SnSi3O8 [P3] | PBEsol (remark: doubtful: the cell and its end members may not have kept one structure) | ΔE_mix vs. P6322 SiO₂ and P6322 SnO₂: 8.448 meV atom⁻¹